Simulation summary

α-cristobalite SiO2(101) surface with 4.9 single silanol groups per nm², band of the symmetric In-O stretch of OH bonded to In (mixed with the bend of OH bonded to In and Si; one mode per cell) at the reacting site before the step In-O-H* + HfCl4 → In-O-HfCl3* + HCl (earlier: InMe3 binds at O-H and loses Me as CH4, then H2O replaces the grafted group's Me with OH, releasing CH4 (twice)), 1.6 nm² cell; r²SCAN+rVV10 (remark: not checked against measurements; less sure, as it couples to atoms that were held); IR band intensity per simulation cell (electric field along the surface normal): 0.5 km/mol